Computed values

compound & space group & method & mean density of states in a window of roughly ±0.2 eV centred on EF [states/eV per atom] \\
\hline
PtIrRaSe₆ & P312, no. 149 & rMS-RPBEl & 0.802 \\